{"formula": "Fe3 H9 O15 S2", "sg": "P1", "xc": "r2SCAN+U", "formation energy [eV per atom]": -1.40}
{"formula": "In4Si", "sg": "P21/m", "xc": "DFT (r2SCAN)", "formation energy [eV per atom]": 0.00}
{"formula": "Na6Li2Co5MnW6O28", "sg": "Cm", "xc": "r2SCAN+U", "remark": "the magnetic order is undecided", "magnetic moment [μB per atom]": 0.04}
{"formula": "V4Fe3Si", "sg": "Fmm2", "case": "double counting: fixed, bands: pbesol, kelvin: 600", "xc": "PBEsol+DMFT at 600 K with a fixed double counting, paramagnetic", "paramagnet's gap by DMFT [eV]": 0.0, "mass enhancement by DMFT": 1.32, "electronic heat capacity coefficient γ by DMFT, per formula unit [mJ/(mol K²)]": 23.4, "paramagnet's largest lasting local moment along one axis by DMFT [μB]": 0.25, "largest instantaneous local moment along one axis by DMFT [μB]": 1.91}
{"formula": "nickel metavanadate (NiV2O6)", "sg": "P4_2/mnm", "xc": "r2SCAN+U", "formation energy [eV per atom]": -2.01}
{"formula": "F8 In1 Nb1", "sg": "Cmmm", "xc": "r2SCAN+rVV10", "magnetic moment [μB per atom]": 0.00}
{"formula": "Ba2 Se3 Zn1", "sg": "Pnma", "case": "nonmagnetic calculation", "xc": "DFT (r2SCAN)", "computed least direct gap [eV]": 2.14}
{"formula": "Cu2Ni3S4", "sg": "P321", "xc": "r2SCAN+rVV10", "formation energy [eV per atom]": -0.38}
{"formula": "Co1 Cu1 Mg1 O3", "sg": "Cm", "xc": "r2SCAN+U", "remark": "the magnetic order is undecided", "magnetic moment [μB per atom]": 0.33}
{"formula": "germanium dioxide (GeO2)", "sg": "P2_1/c", "xc": "hybrid DFT (HSE06)", "formation energy [eV per atom]": -1.66, "experiment": "GeO2 (phase not stated): formation enthalpy -580 kJ/mol (298 K)"}
{"formula": "Ba3Sc2GeV2AsO5", "sg": "I4mm", "xc": "DFT (r2SCAN)", "magnetic moment [μB per atom]": 0.00}
{"formula": "calcium scandate (CaSc2O4)", "sg": "Pnma", "xc": "hybrid DFT (HSE06)", "magnetic moment [μB per atom]": 0.00}
{"formula": "Au2 Ir1 Se6 W1", "sg": "P2_1/m", "xc": "r2SCAN+rVV10", "magnetic moment [μB per atom]": 0.00}
{"formula": "SrLaMnRhO6", "sg": "R3", "xc": "r2SCAN+U", "density [g/cm³]": 6.78, "energy above competing phases [meV/atom]": 25}
{"formula": "Mo2 O4 Zn1", "sg": "Fd-3m", "case": "u: 4.5, double counting: following, bands: r2scan, kelvin: 600", "xc": "r2SCAN+DMFT at 600 K with U = 4.5 eV", "magnetic ions' share of the states at the poorer edge of the gap by DMFT, taken as 0 if there is no gap or a wide band sets it [%]": 83}
{"formula": "Bi1 O6 Sb1 Sn1", "sg": "P312", "xc": "DFT (r2SCAN)", "density [g/cm³]": 7.34, "energy above competing phases [meV/atom]": 30, "cohesive energy [eV/atom]": 4.40}
{"formula": "Al7 Co8 V1", "sg": "Pm-3m", "xc": "DFT (r2SCAN)", "formation energy [eV per atom]": -0.50}
{"formula": "Be2 Fe1", "sg": "Fd-3m", "case": "double counting: fixed, bands: r2scan, kelvin: 600", "xc": "r2SCAN+DMFT at 600 K with a fixed double counting, paramagnetic", "paramagnet's gap by DMFT [eV]": 0.0, "paramagnet's largest lasting local moment along one axis by DMFT [μB]": 0.90, "largest instantaneous local moment along one axis by DMFT [μB]": 1.87, "experiment": "Be2 Fe1 (P63/mmc): band gap 0 eV (a metal, no gap)"}
{"formula": "C2 W3", "sg": "Amm2", "xc": "PET-MAD, harmonic, on a structure that the potential relaxed and DFT didn't", "lowest optical phonon at Γ (negative if imaginary) by a learned potential [cm⁻¹]": 8, "highest phonon at Γ without the LO shift by a learned potential [cm⁻¹]": 879, "lowest phonon among the waves that double the cell (negative if imaginary) by a learned potential [cm⁻¹]": 4, "most imaginary phonon (negative, or 0 if there is none) by a learned potential [cm⁻¹]": 0, "top of the phonon spectrum by a learned potential [cm⁻¹]": 879, "mean phonon frequency by a learned potential [cm⁻¹]": 335}
{"formula": "B2 Mn1 Mo2", "sg": "P4/mbm", "case": "(111) surface plane", "xc": "r2SCAN+rVV10", "surface energy [J/m²]": 3.74}
{"formula": "Al1 La2 N5 W1", "sg": "P2_1/c", "xc": "DFT (r2SCAN)", "magnetic moment [μB per atom]": 0.00}
{"formula": "ZnFeInO4", "sg": "P21/m", "xc": "r2SCAN+U", "density [g/cm³]": 5.99}
{"formula": "B2 O2 S1", "sg": "P1", "xc": "r2SCAN+rVV10", "computed least direct gap [eV]": 4.23}
{"formula": "Co1 Ni2 P1 Zr1", "sg": "Pmmn", "xc": "r2SCAN+rVV10", "formation energy [eV per atom]": -0.74}